## BaGaON (space group Pca21)
r2SCAN results
maximum polar LO phonon wavenumber: 747 1/cm

## monoclinic Cu₂ZnSiTeSe₃ (space group Cm)
r2SCAN results
maximum polar LO phonon wavenumber: 401 1/cm

## rhombohedral SrMgTe₂ (space group R3̄m)
r²SCAN and r²SCAN+rVV10 results
maximum polar LO phonon wavenumber: 244 1/cm

## monoclinic KSmGeSe₄ (space group P2₁)
r²SCAN and r²SCAN+rVV10 results
maximum polar LO phonon wavenumber: 317 1/cm

## SrLa2ZrO6 (space group R3)
r2SCAN results
maximum polar LO phonon wavenumber: 625 1/cm

## monoclinic ScWN₃ (space group P2₁/m)
r2SCAN results
maximum polar LO phonon wavenumber: 1019 1/cm

## O3-NaRhO₂
r2SCAN results
maximum polar LO phonon wavenumber: 621 1/cm

## monoclinic Ca₂MnSbO₆ (space group P2₁/m)
r²SCAN+U and HSE06 results
maximum polar LO phonon wavenumber: 766 1/cm